Calculated properties

| crystal | space group | case | theory | remark | result | lab value |
|---|---|---|---|---|---|---|
| BeCu2BrCl3 | Cm | (010) plane strained biaxially by -1.6% | r²SCAN | - | computed smallest direct gap 2.546 eV | - |
| CuBiSe2 | R3m | - | r²SCAN | - | density 6.403 g/cm³; mean distance to the nearest neighbour 2.608 Å; lattice constant a 4.095 Å; lattice constant c 23.06 Å; mean distance from the Cu site to its 6 nearest neighbours 2.805 Å | - |
| Zr4Nb4Sn3Ge | Amm2 | - | PET-OMat-S (machine-learned potential) | - | volume 20.8 Å³/atom | - |
| BaAlGaSe4 | Ama2 | +3% uniaxial strain along [001], other dimensions held | r²SCAN | - | static permittivity 8.8 | - |
| CsRbSi2H4 | P1 | - | HSE | - | computed band gap 2.88 eV | - |
| MoSi2-type Au2Al | I4/mmm | +1.6% uniaxial strain along [110], other dimensions held | HSE | - | lowest optical phonon at the zone centre (negative if imaginary) 78.72 cm⁻¹ | - |
| Rb6H4IBr | C2/m | lattice fixed to that of Cs6H4IBr | GGA-PBEsol | without LO-TO splitting | top optical phonon 576 cm-1 | - |
| CGeSi4 | P3m1 | - | PET-OMAD-S (machine-learned potential) | - | shear modulus (Hill average) 57.63 GPa; Young's modulus (Hill average) 144.9 GPa; elastic constant C11 170.1 GPa; elastic constant C12 53.43 GPa; elastic constant C13 55.46 GPa; elastic constant C33 233.6 GPa | - |
| In5As2Sb3 | Imm2 | - | PET-OMAD-S (machine-learned potential) | - | lowest optical phonon at the zone centre (negative if imaginary) 38.62 cm⁻¹; mean lattice thermal conductivity at 300 K 7.650 W/(m K); mean lattice thermal conductivity at 300 K with a single isotope of each element 7.665 W/(m K) | - |
| BaB2HfO6 | R-3 | - | r²SCAN | - | lowest optical phonon at the zone centre (negative if imaginary) 75.74 cm⁻¹ | - |
| FePt3 | P4/mmm | - | PBEsol+SOC | - | density of states within about 0.4 eV of the Fermi level 0.971 states/eV per atom; largest spin moment on one atom 3.197 μB; largest orbital moment on one atom, in size 0.038 μB | FePt3 (phase not stated): ordered moment 3.3 μB (for Fe) |
| Nb2Si | I4/mcm | on the lattice of Mo2Si | r²SCAN | - | density of states within about 0.2 eV of the Fermi level 0.621 states/eV per atom; Drude plasma energy (mean over directions) 3.943 eV; Drude plasma energy (in the basal plane) 3.358 eV; Drude plasma energy (along c) 4.908 eV; resistivity times mean free path, ρλ (mean over directions) 13.88 10⁻¹⁶ Ω m²; resistivity times mean free path, ρλ (in the basal plane) 17.61 10⁻¹⁶ Ω m² | - |
| Ba2FeO2F2 | I4/mmm | - | GGA-PBEsol | - | transverse speed of sound in a polycrystal 2.608 km/s; elastic Debye temperature 341.4 K | - |
| Sb2S2Se | R3m | - | HSE06+D3(BJ) | - | mean electron mass 0.32 m_e | - |
| Al5P3Sb2 | R3m | - | PET-OMAD-S (machine-learned potential) | - | lowest optical phonon at the zone centre (negative if imaginary) 41.28 cm⁻¹ | - |
| CdAlPSe | R3m | - | r²SCAN | - | elastic constant C13 42.86 GPa; elastic constant C33 142.3 GPa; elastic constant C44 26.18 GPa; Poisson's ratio (Hill average) 0.305; longitudinal speed of sound in a polycrystal 5.064 km/s; transverse speed of sound in a polycrystal 2.681 km/s | - |